double perovskite Ba2MnMoO6 / Boltzmann equation in r²SCAN+U / wave-like tunneling fraction of the lattice thermal conductivity at room temperature from the Boltzmann transport equation with r2SCAN+U: 9.96 % / average frequency-normalised phonon broadening at room temperature from r2SCAN+U Boltzmann transport calculations: 2.91 %
ZnCrP2O7 [P-1, #2] / Boltzmann equation in r²SCAN+U / wave-like tunneling fraction of the lattice thermal conductivity at room temperature from the Boltzmann transport equation with r2SCAN+U: 19.00 % / average frequency-normalised phonon broadening at room temperature from r2SCAN+U Boltzmann transport calculations: 2.70 %
γ-Fe2WO6 / Boltzmann equation in r²SCAN+U / wave-like tunneling fraction of the lattice thermal conductivity at room temperature from the Boltzmann transport equation with r2SCAN+U: 13.48 % / mean phonon Γ/ω (r2SCAN+U, 300 K): 2.6 %
alpha-cupric iodate / Boltzmann equation in r²SCAN+U+rVV10 / wave-like tunneling fraction of the lattice thermal conductivity at room temperature from the Boltzmann transport equation with r2SCAN+U: 16.52 % / avg. phonon Γ/ω (r2SCAN+U+vdW, 300 K): 3.07 %
La3FeO6 [Cmc21, #36] / Boltzmann equation in r²SCAN+U / wave-like tunneling fraction of the lattice thermal conductivity at room temperature from the Boltzmann transport equation with r2SCAN+U: 12.10 % / average frequency-normalised phonon broadening at room temperature from r2SCAN+U Boltzmann transport calculations: 2.59 %
LaCr3(BO3)4 (lanthanum chromium borate) [R32, #155] / Boltzmann equation in r²SCAN+U / wave-like tunneling fraction of the lattice thermal conductivity at room temperature from the Boltzmann transport equation with r2SCAN+U: 5.31 % / average frequency-normalised phonon broadening at room temperature from r2SCAN+U Boltzmann transport calculations: 0.99 %
Rb5GdMo4O16 [P2/m] / Boltzmann equation in r²SCAN+U / wave-like tunneling fraction of the lattice thermal conductivity at room temperature from the Boltzmann transport equation with r2SCAN+U: 49.36 % / average frequency-normalised phonon broadening at room temperature from r2SCAN+U Boltzmann transport calculations: 7.71 %
double perovskite La2NiTiO6 / Boltzmann equation in r²SCAN+U / wave-like tunneling fraction of the lattice thermal conductivity at room temperature from the Boltzmann transport equation with r2SCAN+U: 10.61 % / average frequency-normalised phonon broadening at room temperature from r2SCAN+U Boltzmann transport calculations: 2.92 %
LiVF3 [R3c, #161] / Boltzmann equation in r²SCAN+U / wave-like tunneling fraction of the lattice thermal conductivity at room temperature from the Boltzmann transport equation with r2SCAN+U: 18.00 % / average frequency-normalised phonon broadening at room temperature from r2SCAN+U Boltzmann transport calculations: 4.00 %
ZnNiGeO4 [P4122, #91] / Boltzmann equation in r²SCAN+U / wave-like tunneling fraction of the lattice thermal conductivity at room temperature from the Boltzmann transport equation with r2SCAN+U: 2.50 % / mean phonon Γ/ω (r2SCAN+U, 300 K): 1.1 %
CuNiMnO4 [Imma, #74] / Boltzmann equation in r²SCAN+U / wave-like tunneling fraction of the lattice thermal conductivity at room temperature from the Boltzmann transport equation with r2SCAN+U: 6.00 % / mean phonon Γ/ω (r2SCAN+U, 300 K): 1.9 %
CuCrO4 (cupric chromate) [P-1, #2] / Boltzmann equation in r²SCAN+U / wave-like tunneling fraction of the lattice thermal conductivity at room temperature from the Boltzmann transport equation with r2SCAN+U: 6.34 % / average frequency-normalised phonon broadening at room temperature from r2SCAN+U Boltzmann transport calculations: 2.33 %
mariinskite (beryllium chromite) / Boltzmann equation in r²SCAN+U / wave-like tunneling fraction of the lattice thermal conductivity at room temperature from the Boltzmann transport equation with r2SCAN+U: 0.85 % / average frequency-normalised phonon broadening at room temperature from r2SCAN+U Boltzmann transport calculations: 0.41 %
Cr2O3(PO4) [P21, #4] / Boltzmann equation in r²SCAN+U / wave-like tunneling fraction of the lattice thermal conductivity at room temperature from the Boltzmann transport equation with r2SCAN+U: 13.02 % / average frequency-normalised phonon broadening at room temperature from r2SCAN+U Boltzmann transport calculations: 2.21 %
BaSr2Y2Cu2PtO10 [Cm, #8] / Boltzmann equation in r²SCAN+U / wave-like tunneling fraction of the lattice thermal conductivity at room temperature from the Boltzmann transport equation with r2SCAN+U: 21.32 % / mean phonon Γ/ω (r2SCAN+U, 300 K): 3.5 %
AlVTe2O8 [P21/c, #14] / Boltzmann equation in r²SCAN+U+rVV10 / wave-like tunneling fraction of the lattice thermal conductivity at room temperature from the Boltzmann transport equation with r2SCAN+U: 15.00 % / smallest eigenvalue of the κ_lat tensor (r2SCAN+U+vdW, T = 300 K): 2.22 W/(m K) / ratio of κph along the most conductive direction to that along the least conductive (300 K, Boltzmann equation, r²SCAN+U): 1.72 / avg. phonon Γ/ω (r2SCAN+U+vdW, 300 K): 1.9 % / directionally averaged κL at room temperature (BTE, r2SCAN+U): 3.24 W/(m K)